Calculated properties

We ran DFT-PBEsol on orthorhombic In1 O7 Sc1 Si2 (Imma) (-3% (001) biaxial strain, out-of-plane dimension fixed) and found that its mean electron mass is 0.51 m_e.
When monoclinic Al2 B1 In1 P4 (Cm) is calculated with DFT-PBEsol (remark: doubtful), the mean electron mass is 0.47 m_e.
We ran DFT-r2SCAN on orthorhombic Li2O (lithium oxide) (Pnma) (+1.5% [001] uniaxial strain, lateral dimensions fixed) (remark: doubtful: the differences between the cells may be largely numerical noise or rounding) and found that its mean electron mass is 0.83 m_e.
When monoclinic H8 N2 Si2 (P2_1/c) is calculated with PBEsol+D3(BJ), the mean electron mass is 0.67 m_e.
We ran DFT-r2SCAN on scheelite-type barium tungstate (remark: doubtful) and found that its mean electron mass is 1.72 m_e.
When ZrGeO4 (Cm) (on the lattice of TiGeO4) is calculated with PBEsol+U, the mean electron mass is 0.63 m_e.
We ran rev-vdW-DF2 on monoclinic Hf1 S6 Sn1 Ti1 (Cm) (remark: doubtful) and found that its mean electron mass is 0.75 m_e.
We ran DFT-HSE06 on monoclinic ZnMoO4 (zinc molybdate) (C2/c) and found that its mean electron mass is 3.42 m_e.